Q: What does DFT (PBEsol) give for HfZrSi2O8 [Pm] (remark: doubtful)?
A: The electron effective mass is 1.57 m_e.

Q: What does DFT (PBE) give for In2GaAlO6 [Cm] ((001)-plane biaxial strain: +2%)?
A: The electron effective mass is 0.21 m_e.

Q: What does vdW-DF-cx give for CdSn3O4 [Cm] (remark: doubtful: it relaxed to a cell whose proportions differ from the given one's by over 8%)?
A: The electron effective mass is 0.34 m_e.

Q: What does DFT (PBEsol) give for Mg2SnTiO6 [P4/mmm]?
A: The electron effective mass is 0.29 m_e.